{"compound": "C incorporated interstitially at the interface of a commensurate heterostructure of tetragonal MoSi2(110) and N-terminated WC-type TaN(0001)", "system": "one impurity atom per 0.71 nm², near-coincidence match of 4:9 surface cells, in-plane rotation 0.1°, misfit accommodated by straining TaN 2.8% and 2.5%", "method": "DFT-r2SCAN", "remark": "not checked against measurements; an idealized interface, with no sites tried inside the TaN; the fracture surfaces are metastable; the host has moments that may be an artifact", "free-surface segregation energy from an interstitial site in bulk MoSi2 (negative if bound) (solute on the MoSi2 fracture surface) [eV]": -4.21}
{"compound": "interstitial H at the coincidence interface of tetragonal MoSi2(110) with bcc Ta(110)", "system": "1.06 nm² of interface per solute atom, supercell with 3:7 surface cells, rotation angle 24.7°, in-plane strains in Ta of 1.4% and -3.1%", "method": "DFT-r2SCAN", "remark": "not checked against measurements; an idealized interface, with no sites tried inside the Ta; the conductor would break within itself first", "free-surface segregation energy from an interstitial site in bulk MoSi2 (negative if bound) (solute on the Ta fracture surface) [eV]": -2.34}
{"compound": "interstitial O at the coincidence interface of tetragonal MoSi2(110) with Ru(0001)", "system": "1.24 nm² of interface per solute atom, supercell with 7:19 surface cells, rotation angle 4.2°, in-plane strains in Ru of 1.6% and 1.3%", "method": "DFT-r2SCAN", "remark": "not checked against measurements; an idealized interface, with no sites tried inside the Ru; the conductor would break within itself first", "free-surface segregation energy from an interstitial site in bulk MoSi2 (negative if bound) (solute on the MoSi2 fracture surface) [eV]": -4.74}
{"compound": "interstitial nitrogen at the commensurate interface between tetragonal-phase MoSi2(110) and silicon-terminated 3C-SiC(111)", "system": "one impurity atom per 0.71 nm², near-coincidence match of 4:9 surface cells, in-plane rotation 0.1°, misfit accommodated by straining SiC -2% and -2.3%", "method": "DFT-r2SCAN", "remark": "not checked against measurements; an idealized interface, with no sites tried inside the SiC", "free-surface segregation energy from an interstitial site in bulk MoSi2 (negative if bound) (solute on the MoSi2 fracture surface) [eV]": -4.67}
{"compound": "O in an interstitial site at the commensurate MoSi2(110)/TiN(111) interface, MoSi2 in its tetragonal form and TiN with N termination", "system": "one impurity atom per 0.71 nm², near-coincidence match of 4:9 surface cells, in-plane rotation 0.1°, misfit accommodated by straining TiN 0.9% and 0.6%", "method": "DFT-r2SCAN", "remark": "not checked against measurements; an idealized interface, with no sites tried inside the TiN; the fracture surfaces are metastable", "free-surface segregation energy from an interstitial site in bulk MoSi2 (negative if bound) (solute on the MoSi2 fracture surface) [eV]": -4.35}
{"compound": "interstitial N at the coincidence interface of tetragonal MoSi2(110) with N-terminated wurtzite AlN(000-1)", "system": "one impurity atom per 0.71 nm², near-coincidence match of 4:9 surface cells, in-plane rotation 0.1°, misfit accommodated by straining AlN -2.8% and -3.1%", "method": "DFT-r2SCAN", "remark": "not checked against measurements; an idealized interface, with no sites tried inside the AlN; the conductor would break within itself first; the fracture surfaces are metastable; includes a transfer of charge that parted faces wouldn't have", "free-surface segregation energy from an interstitial site in bulk MoSi2 (negative if bound) (solute on the AlN fracture surface) [eV]": -3.11}